Calculated properties

Within PBEsol, Ge3Si3N8 [R3] (remark: doubtful) is found to have a hole mass (harmonic mean over directions) of 1.431 m_e.
NiO [I4/mmm] was studied in r²SCAN (remark: not the ground state), where its magnetic moment equals 1.00 μB per atom.
PbZnTe2 [R3m] (+2% biaxial strain in the (0001) plane, other dimensions held) was studied in rVV10, where its lowest optical phonon at the zone centre (negative if imaginary) equals 20.79 cm⁻¹.
Within HSE06, LaCrCl2F4 [I4/mmm] (spins alternating (101) planes) is found to have a largest spin moment on one atom of 2.877 μB.
Within r²SCAN, TaN [P6<sub>3</sub>/mmc] (fixed HfN cell) is found to have a mean distance to the nearest neighbour of 2.259 Å and a mean distance from the Ta site to its 6 nearest neighbours of 2.259 Å.
Cs2Au2HfSe4 [C222] (on the lattice of Cs2Ag2HfSe4) was studied in PBEsol, where its bulk modulus equals 25 GPa.
graphite (C) [P6<sub>3</sub>/mmc] (uniaxial strain ε = +0.75% along [1-100]) was studied in r2SCAN+rVV10, where its lattice constant a equals 2.471 Å, its lattice constant c equals 6.655 Å, its density equals 2.278 g/cm³, its mean distance to the nearest neighbour equals 1.421 Å, its shortest distance from C to its first shell of neighbours equals 1.421 Å and its longest distance from C to its first shell of neighbours equals 1.428 Å. In the lab, unstrained C (graphite, P63/mmc) shows a = 2.461, c = 6.709 Å. In the lab, unstrained C (hexagonal diamond (lonsdaleite, 2H), P63/mmc) shows a density of 3.52 g/cm³ (theoretical density from lattice constants).
Within HSE06, MnCo<sub>2</sub>InN [P4/mmm] (uniaxial strain ε = +1.6% along [001]) is found to have a magnetic moment of 1.15 μB per atom.